Simulation summary

[r2SCAN] Cd on InAlAs2(110): interface energy = 0.46 J/m²
[r²SCAN+rVV10] cubic AcH2 (110)/orthorhombic Zn2SnO4 (010) [spinel (110)]: shortest distance across = 2.17 Å, interface dipole = -3.07 eV
[r2SCAN] 3C-SiC (001) with a Pd2Si overlayer: interface energy = 1.59 J/m²
[r²SCAN with HSE06 band edges] TiSi2 on BP(110) (remark: this method failed a lab check: a barrier's change between two contacts on one III–V crystal; this method failed a lab check: a barrier's change between two nitrides or other such compounds on Si or Ge): electron barrier = 1.16 eV, hole barrier = 0.78 eV
[r²SCAN+rVV10 with HSE06 band edges] Au(111) on Y2SiO5(001) (X2 oxyorthosilicate structure): electron barrier = 4.24 eV
[r²SCAN+rVV10] hexagonal Be (10-11)/bixbyite Lu2O3 (110) (remark: this method failed a lab check: work of separation): work of separation = 1.40 J/m²
[r²SCAN+rVV10 with HSE06 band edges] P-421c Pd4Se(100) on C2/m As2Te3(001) (remark: this method failed a lab check: a barrier's change between two metals on one substrate): electron barrier = 0.18 eV, hole barrier = 0.48 eV
[r²SCAN+rVV10] cubic ErSb (100)/orthorhombic RbO (001) (remark: this method failed a lab check: work of separation): work of separation = 0.35 J/m²
[r2SCAN] 4H-SiC (000-1) with a ScNi2 overlayer: interface energy = 1.07 J/m²
[r²SCAN+rVV10] IrO2 (110)/ML MoSSe (Se side down): unrelaxed work of separation = 0.439 J/m², spacing = 2.442 Å, work function of the contact = 6.060 eV, change of vacuum level on adding the sheet = 0.088 eV
[r²SCAN+rVV10] I4/mcm Ta2B(001) on P4/mmm CoPt(001): work of separation = 6.09 J/m², shortest distance across = 2.69 Å, contact potential = -0.37 eV
[HSE06+SOC] InSb0.125As0.875/In0.1875Al0.375Ga0.4375Sb heterostructure on AlSb(001): electron barrier from the first layer into the second = 1.127 eV, hole barrier from the first layer into the second = -0.295 eV, computed first layer's gap = 0.102 eV, computed second layer's gap = 0.934 eV